formula & symmetry & case & functional & remark & result \\
\hline
free-standing Hf₀.₅Zr₀.₅O₂ slab (parent phase: monoclinic P21/c, orientation: (001), cation layers: 6) & - & alternating Hf/Zr layers, coverage of 1 HF per 27 Å² surface cell on each side & PBEsol on r2SCAN+rVV10 geometries & not checked against measurements & surface energy (mean of both faces, relative to the crystal and free HF at 0 K) 0.15 J/m2; energy relative to the bulk monoclinic (P21/c) phase and free HF at 0 K 42.2 meV per cation; energy of the crystal that it was cut from relative to the bulk monoclinic (P21/c) phase 0.1 meV per cation; energy change from the bare film (per HF taken up, negative if favorable) -2.436 eV \\
nickel monosilicide (NiSi) & Pnma, #62 & (100) facet, outer planes as cut: Si/Ni/Ni/Si at depths of 0.0/0.9/1.0/1.9 Å, axes: 5.2 × 3.4 × 5.6 Å & RPBE//rev-vdW-DF2 & not checked against measurements & surface energy 1.89 J/m2 \\
free-standing wz-ZnO(101̄0) (bulk space group P6_3mc, thickness of 6 cation layers) & - & 2×1 surface unit cell, area 34 Å², HCl adsorbed on both sides, 2 on each & one-shot HSE06 on r2SCAN+rVV10 orbitals and geometries & not checked against measurements & surface energy (mean of both faces, relative to the crystal and free HCl at 0 K) -0.69 J/m2; energy relative to the bulk wurtzite (P63mc) phase and free HCl at 0 K -119.8 meV per cation; energy change from the bare film (per HCl taken up, negative if favorable) -1.777 eV \\
Al₃Ni₂ (011̄2) surface & P3̄m1, #164 & axes: 4.0 × 4.0 × 4.9 Å & rev-vdW-DF2 & not checked against measurements & surface energy 1.96 J/m2 \\
unsupported (110) slab of rutile TiO₂ (space group P42/mnm) containing 8 cation layers & - & clean surface & r2SCAN on r2SCAN+rVV10 geometries & not checked against measurements & surface energy (mean of both faces) 0.64 J/m2; magnitude of the difference between its faces' vacuum levels 0.00 eV \\
a free-standing (001) film of 6 cation layers cut from monoclinic (P21/c) ZrO2 & - & with 2 × (O added as a peroxide) on each face per 27 Å² cell & PBEsol on r2SCAN+rVV10 geometries & not checked against measurements & surface energy (mean of both faces, relative to the crystal and free O2 at 0 K) 1.72 J/m2; energy relative to the bulk monoclinic (P21/c) phase and free O2 at 0 K 480.9 meV per cation; energy change from the bare film (per O added as a peroxide, taking up O2, negative if favorable) 0.147 eV; magnitude of the difference between its faces' vacuum levels 0.00 eV \\
a free-standing (110) film of 8 cation layers cut from polar orthorhombic (Pca21) HfO2 & - & polar axis c, with 3 H2O taken up on each face per 36 Å² cell & PBEsol on r2SCAN+rVV10 geometries & the same calculation in r2SCAN+rVV10 missed its lab check & surface energy (mean of both faces, relative to the crystal and free H2O at 0 K) -0.42 J/m2; energy change from the bare film (per H2O taken up, negative if favorable) -1.600 eV \\
unsupported (101̄0) slab of corundum-type α-Al₂O₃ (space group R3̄c) containing 12 cation layers & - & each surface loses 2 O per 62 Å² cell and gains 2 F per O lost, hkl referred to a 4.8 × 4.8 × 13.0 Å cell & LDA on r2SCAN+rVV10 geometries & not checked against measurements & surface energy (mean of both faces, relative to the crystal and free HF and H2O at 0 K) 1.17 J/m2; energy relative to the bulk α (corundum, R-3c) phase and free HF and H2O at 0 K 186.5 meV per cation; energy change from the bare film (per O replaced by 2 F, taking up HF and giving off H2O, negative if favorable) -2.752 eV; magnitude of the difference between its faces' vacuum levels 0.68 eV \\
a free-standing (10-10) film of 5 cation layers cut from wurtzite (P63mc) AlN & - & bare & PBEsol on r2SCAN+rVV10 geometries & not checked against measurements & surface energy (mean of both faces) 2.39 J/m2; energy relative to the bulk wurtzite (P63mc) phase 460.6 meV per cation; magnitude of the difference between its faces' vacuum levels 0.00 eV \\
zirconium disilicide (ZrSi₂) & Cmcm, #63 & (010) facet, outer planes as cut: Si2/Zr/Si/Si at depths of 0.0/2.1/2.9/4.5 Å, axes: 3.7 × 14.8 × 3.7 Å & optB88-vdW//rev-vdW-DF2 & not checked against measurements & surface energy (at mid-range chemical potentials) 2.07 J/m2 \\
iridium monosilicide (IrSi) & Pnma, #62 & (101) facet, outer planes as cut: Ir2/Ir2/Si/Si at depths of 0.0/1.7/1.9/2.5 Å, axes: 5.6 × 3.3 × 6.3 Å & r2SCAN+rVV10//rev-vdW-DF2 & not checked against measurements & surface energy (at mid-range chemical potentials) 4.62 J/m2 \\
iridium (Ir) & Fm3̄m, #225 & (5 1̄ 1) face, vicinal to (100), no surface reconstruction & DFT-PBEsol & not checked against measurements & surface energy 3.37 J/m2 \\
rhodium silicide (RhSi) & Pnma, #62 & (101) facet, outer planes as cut: Si/Rh2/Rh2/Si at depths of 0.0/0.2/1.9/2.2 Å, axes: 5.6 × 3.1 × 6.4 Å & rev-vdW-DF2 & not checked against measurements & surface energy (at mid-range chemical potentials) 2.83 J/m2; surface energy (Si-poor limit) 2.52 J/m2; surface energy (Si-rich limit) 3.13 J/m2 \\
free-standing wz-GaN(112̄0) (bulk space group P6_3mc, thickness of 8 cation layers) & - & clean surface & r2SCAN+rVV10 & not checked against measurements & surface energy (mean of both faces) 2.19 J/m2; energy relative to the bulk wurtzite (P63mc) phase 489.2 meV per cation; magnitude of the difference between its faces' vacuum levels 0.00 eV \\
rhodium (Rh) & Fm3̄m, #225 & (557) facet, vicinal to (111), no surface reconstruction & r2SCAN+rVV10 on rescaled PBEsol geometries & not checked against measurements; run without spin, though a magnetic state lies lower & surface energy 2.83 J/m2 \\